{"formula": "bare Cu2O(111)", "case": "reaction WF6 → WF5* + F* (dissociative adsorption), calculated in a cell of 1.24 square nanometers", "xc": "RPBE//r2SCAN+rVV10", "remark": "not checked against measurements; this state isn't the lowest in HSE06", "reaction energy (from the separated reactants to the product, at the best site found) [eV]": -1.01}
{"formula": "reaction Al(N(CH3)2)2(dmap)* → Al(N(CH3)2)(dmap)* + N(CH3)2* on Al-terminated Ni2Al3(10-11)", "case": "dmap: 1-dimethylamino-2-propoxide", "xc": "RPBE//rev-vdW-DF2", "remark": "this method puts whole depositions too far uphill", "reaction energy (each species adsorbed separately) [eV]": -0.66}
{"formula": "surface step SiH₂N(C(CH₃)(NCH₃))(CH₃)* → Me-amd* + SiH₂* on the Ni/Si-terminated NiSi(010) surface (axes b < a < c)", "case": "Me-amd: N,N'-dimethylacetamidinate", "xc": "r2SCAN+rVV10//rev-vdW-DF2", "remark": "not checked against measurements", "reaction energy (each species adsorbed separately) [eV]": -0.83}
{"formula": "amorphous SiO2 of low density", "case": "reaction Si-O + H2 → Si-H + H-O of one molecule with one Si-O bond, at one 1.63 Å bond picked for a low transition state, with the attacked Si bonded to 4 O, and the leaving O to 2 Si at an angle of 125° to the bond", "xc": "PBE0-D3(BJ) on r2SCAN+rVV10 geometries", "remark": "the same calculation in r2SCAN+rVV10 missed its lab check on reaction energies; the glass is a bond-switching model", "reaction energy (from the free gas and the empty glass, negative if favourable) [eV]": 0.82}
{"formula": "organosilicate glass (SiCOH) with one methyl group to each Si (modelled as Si22C22O33H66)", "case": "reaction Si-O + CH3OH → Si-OCH3 + H-O of one molecule with one Si-O bond, at one 1.63 Å bond picked as typical, with the attacked Si bonded to 3 O and 1 C, and the leaving O to 2 Si at an angle of 148° to the bond", "xc": "rev-vdW-DF2 on r2SCAN+rVV10 geometries", "remark": "the same calculation in r2SCAN+rVV10 missed its lab check on reaction energies; the glass is a bond-switching model", "reaction energy (from the free gas and the empty glass, negative if favourable) [eV]": 0.19}
{"formula": "the reaction CH3CHCHC(CH3)O* → CH3CCHC(CH3)O* + H* on Al-terminated NiAl(100)", "xc": "rev-vdW-DF2", "remark": "not checked against measurements", "reaction energy (each species adsorbed separately) [eV]": 0.01}
{"formula": "Si(110) with all other surface sites terminated by H", "case": "reaction SnH3* + H* → SnH2* + H2(g) (elimination from an adsorbed fragment; the group's H leaves with the other site's H) at two bonded surface atoms (Ge-SnH3 and Ge-H), calculated in a cell of 1.25 square nanometers", "xc": "RPBE//r2SCAN+rVV10", "remark": "not checked against measurements", "reaction energy (to the separated products, at the best site found) [eV]": 0.92}
{"formula": "H-covered Ge(110) with one adatom bound to each topmost Ge", "case": "etch step (*Ge)(*GeH)GeBr2 + HBr(g) → (*Ge)GeBr3 + *GeH2 (HBr breaking the Ge-Ge chain bond; once the site has reacted with 1 HBr), computational cell spanning 1.36 nm² in the surface plane", "xc": "r2SCAN+rVV10", "remark": "not checked against measurements; other bonds change too", "reaction energy (from the separated reactants to the product) [eV]": -0.06}
{"formula": "the reaction CH3CC* → CH2CC* + H* on Hf/N-terminated HfN(100)", "xc": "r2SCAN+rVV10//rev-vdW-DF2", "remark": "not checked against measurements", "reaction energy (each species adsorbed separately) [eV]": -0.36}
{"formula": "the reaction cyclo[CH(SiI3)CHCHCHCH]* → (Cp)* + SiI3* on Si-terminated C49-TiSi2(021) (axes a < c < b)", "xc": "optB88-vdW//rev-vdW-DF2", "remark": "not checked against measurements; the surface itself rearranges; an adsorbate has partly split", "reaction energy (each species adsorbed separately) [eV]": -0.58}
{"formula": "Ru(10-10) with 6.5 Cl per nm² on its terrace", "case": "etch step *RuO2Cl + *Cl → RuO2Cl2(g) (the Ru is an adatom, and takes Cl from the terrace), 0.92 nm² cell", "xc": "rev-vdW-DF2//r2SCAN+rVV10", "remark": "not checked against measurements; its electronic state is in doubt; r2SCAN+rVV10's magnetism here may be an artefact; the product is barely a minimum", "reaction energy (to the adsorbed products, before desorption) [eV]": 0.76, "desorption energy of the gaseous product [eV]": 4.74}
{"formula": "*MoCl₅ + *SiH₃ → *MoCl₄ + *SiH₃Cl on Si-terminated Mo₅Si₃(110)", "xc": "optB88-vdW//rev-vdW-DF2", "remark": "this method puts whole depositions too far uphill; a bond is so stretched that an adsorbate may be little more than its pieces", "reaction energy (each species adsorbed separately) [eV]": -0.22}
{"formula": "bare (110) surface of rutile TiO₂", "case": "etch step *Ti + *OH + HF(g) → *Ti-F + H2O(g) (HF turning OH into H2O; once the site has reacted with 1 HF), simulation cell with a 1.15 nm² cross-section parallel to the surface", "xc": "r2SCAN+rVV10", "remark": "not checked against measurements; sensitive to the slab's thickness", "reaction energy (from the separated reactants to the separated products) [eV]": 0.56, "reaction energy (from the separated reactants to the separated products, at the best site found) [eV]": -0.33, "reaction energy (from the separated reactants to the adsorbed products, before desorption) [eV]": -1.19}
{"formula": "a-SrTiO₃", "case": "reaction Ti-O + NH3 → Ti-NH2 + H-O of one molecule with one Ti-O bond, at one 1.92 Å bond picked as typical, with the attacked Ti bonded to 5 O, and the leaving O to 3 Ti and 2 Sr at angles of 84°, 92°, 102° and 114° to the bond", "xc": "r2SCAN on r2SCAN+rVV10 geometries", "remark": "the same calculation in r2SCAN+rVV10 missed its lab check on reaction energies; a learned potential made the glass; other bonds change too; the search is unsure in glasses with a metal; the attacked bond doesn't fully break", "reaction energy (from the free gas and the empty glass, negative if favourable) [eV]": 1.46}
{"formula": "*CHCNH → *CHCN + *H on the Co/Si-terminated CoSi₂(110) facet", "xc": "rev-vdW-DF2", "remark": "not checked against measurements", "reaction energy (each species adsorbed separately) [eV]": -0.01}
{"formula": "the reaction Al(N(CH3)2)(C2H5)* → Al(N(CH3)2)* + C2H5* on Al-terminated D023-ZrAl3(110)", "xc": "optB88-vdW//rev-vdW-DF2", "remark": "this method puts whole depositions too far uphill", "reaction energy (each species adsorbed separately) [eV]": 0.64}
{"formula": "amorphous InGaZnO4", "case": "reaction Ga-O + H2O → Ga-OH + H-O of one molecule with one Ga-O bond, at one 1.84 Å bond picked as typical, with the attacked Ga bonded to 4 O, and the leaving O to 2 Ga and 1 Zn at angles of 118° and 122° to the bond", "xc": "PBE0-D3(BJ) on r2SCAN+rVV10 geometries", "remark": "the same calculation in r2SCAN+rVV10 missed its lab check on reaction energies; a learned potential made the glass; other bonds change too; the search is unsure in glasses with a metal; the attacked bond doesn't fully break; includes a lasting rearrangement of the glass", "reaction energy (from the free gas and the empty glass, negative if favourable) [eV]": 0.85}
{"formula": "SiHI₂(ads) → SiI₂(ads) + H(ads) over Si-precovered (10.3 per nm²) Ru/Si-terminated RuSi(110) of the CsCl type", "case": "0.97 nm² of surface per periodic cell", "xc": "rev-vdW-DF2", "remark": "not checked against measurements", "reaction energy (each species adsorbed separately) [eV]": -0.68}
{"formula": "the reaction cod* → cyclo[CCH2CH2CHCHCH2CH2CH]* + H* on Ir(100)", "case": "cod: 1,5-cyclooctadiene", "xc": "r2SCAN+rVV10//rev-vdW-DF2", "remark": "not checked against measurements", "reaction energy (each species adsorbed separately) [eV]": -0.43}
{"formula": "H-covered Si(111) with one adatom bound to each topmost Si", "case": "etch step (*Si)GeH(OH)2 + H(g) → *Si• + GeH2(OH)2(g) (H• breaking the last Ge-Si back bond, from the Ge side), computational cell spanning 1.15 nm² in the surface plane", "xc": "RPBE//r2SCAN+rVV10", "remark": "not checked against measurements", "reaction energy (from the separated reactants to the separated products) [eV]": -1.22, "reaction energy (from the separated reactants to the adsorbed products, before desorption) [eV]": -1.14, "desorption energy of the gaseous product [eV]": -0.08}
{"formula": "clean InN(0001) surface with indium adatoms in a (2×2) arrangement", "case": "reaction Si2H6(g) → SiH3* + SiH3* (dissociative adsorption; SiH3 goes to the In adatom and SiH3 to the In rest atom) at an adatom and the nearest rest atom (bare In and bare In), cell cross-section 1.30 nm² parallel to the surface", "xc": "HSE06-D3(BJ)//r2SCAN+rVV10", "remark": "not checked against measurements; its electronic state is in doubt", "reaction energy (from the separated reactants to the product) [eV]": -1.16}
{"formula": "clean Rh(111)", "case": "reaction NH2* → NH* + H* (ligand's decomposition on a metal; following NH3 → NH2* + H), cell cross-section 0.99 nm² parallel to the surface", "xc": "r2SCAN+rVV10", "remark": "not checked against measurements; r2SCAN+rVV10's magnetism here may be an artefact", "reaction energy [eV]": -0.22}
{"formula": "the reaction CH3CC* → CH2CC* + H* on Si/Ti-terminated Ti5Si3(0001)", "xc": "r2SCAN+rVV10//rev-vdW-DF2", "remark": "not checked against measurements; run without spin, with rev-vdW-DF2's change with spin added; the program warned about an electronic state", "reaction energy (each species adsorbed separately) [eV]": -0.23}
{"formula": "dissociation of Si₃H₈* into SiH₃SiH₂* and SiH₃* on the Si-terminated NbSi₂(10-12) slab precovered by CH₃O at 7.8 per nm²", "case": "1.53 nm² of surface per periodic cell", "xc": "rev-vdW-DF2", "remark": "not checked against measurements; the surface itself rearranges; an adsorbed state may be short-lived; it may split as it lands; the layer rearranges into a higher form than its reference, and a lower one may exist", "reaction energy (each species adsorbed separately) [eV]": 0.93}
{"formula": "CaO(100) at zero adsorbate coverage", "case": "ligand transfer O* + Hhfac → O-H* + hfac*, which hands hfac to a top Ca atom (originally bonded to 5 O), simulation cell with a 1.37 nm² cross-section parallel to the surface", "xc": "RPBE//r2SCAN+rVV10", "remark": "not checked against measurements", "reaction energy (from the separated reactants to the product) [eV]": -1.40}
{"formula": "the reaction Ru(CO)3* → Ru(CO)2* + CO* on Al/Ru-terminated RuAl(110)", "xc": "RPBE//rev-vdW-DF2", "remark": "this method puts whole depositions too far uphill", "reaction energy (each species adsorbed separately) [eV]": -0.45}
{"formula": "clean Co(0001)", "case": "reaction AlMe* → Al* + Me* (further dissociation; following AlMe3 → AlMe2* + Me* and then AlMe2* → AlMe* + Me*; the grafted Al is bonded to three Co of the surface), cell cross-section 0.84 nm² parallel to the surface", "xc": "rev-vdW-DF2//r2SCAN+rVV10", "remark": "not checked against measurements", "reaction energy [eV]": 0.74}
{"formula": "reaction ZrBr* → Zr* + Br* on Si-terminated ZrSi₂(021) (axes c < a < b)", "xc": "RPBE//rev-vdW-DF2", "remark": "this method puts whole depositions too far uphill", "reaction energy (each species adsorbed separately) [eV]": 0.82}
{"formula": "reaction Al(N(CH3)2)(Cp)* → Al(Cp)* + N(CH3)2* on Al/Cu-terminated η2-CuAl(001) (axes b < c < a)", "xc": "optB88-vdW//rev-vdW-DF2", "remark": "this method puts whole depositions too far uphill", "reaction energy (each species adsorbed separately) [eV]": 0.59}
{"formula": "Si₂H₆* → SiH₃SiH₂* + H* on O-precovered, Si-terminated tetragonal MoSi₂(112) (7.3 O/nm²)", "case": "1.24 nm² of surface per periodic cell", "xc": "optB88-vdW//rev-vdW-DF2", "remark": "not checked against measurements; the surface itself rearranges; the layer rearranges into a lower form than its reference; may include a further rebuilding of the surface", "reaction energy (each species adsorbed separately) [eV]": -0.34}
{"formula": "a-LaAlO₃", "case": "reaction Al-O + H2O → Al-OH + H-O of one molecule with one Al-O bond, mean of representative bonds, n = 3", "xc": "PBE0-D3(BJ) on r2SCAN+rVV10 geometries", "remark": "the same calculation in r2SCAN+rVV10 missed its lab check on reaction energies; a learned potential made the glass; the search is unsure in glasses with a metal; many such bonds gave no path; at some sites the attacked bond doesn't fully break", "reaction energy (from the free gas and the empty glass, negative if favourable) [eV]": 0.42}
{"formula": "SiH₂I₂* dissociation into SiH₂I* and I* on Si-terminated TaSi₂(10-12) with 9.2 preadsorbed Cl atoms per nm²", "case": "1.53 nm² of surface per periodic cell", "xc": "RPBE//rev-vdW-DF2", "remark": "not checked against measurements; the surface itself rearranges; the layer rearranges into a lower form than its reference; it may split as it lands; the layer rearranges into a higher form than its reference, and a lower one may exist; the layer has a lower arrangement that the search missed; may include a further rebuilding of the surface; the layer is metastable", "reaction energy (each species adsorbed separately) [eV]": 2.47}